Rb₂MnCl₂F₄ [I4/mmm, #139] by r2SCAN+U -> volume per atom 20.0 A^3/atom
RbInGa₂Cl₈ [P-3, #147] by r2SCAN+rVV10 -> volume per atom 30.4 A^3/atom
C14H7N4O12Rb [P-1] by r2SCAN+rVV10 -> volume per atom 11.1 A^3/atom
Y₈RhGe₃Te₄ [R-3m, #166] by r2SCAN+rVV10 -> volume per atom 27.1 A^3/atom
La₃AuN [Cmcm, #63] by r2SCAN+rVV10 -> volume per atom 25.5 A^3/atom
K₄AgBr₆ [P4/mnc, #128] by r2SCAN+rVV10 -> volume per atom 30.1 A^3/atom
Fe5Co3 [Cmmm] by DFT (r2SCAN) -> volume per atom 11.4 A^3/atom
RuRh6Pt5 [Immm] by DFT (r2SCAN) -> volume per atom 14.3 A^3/atom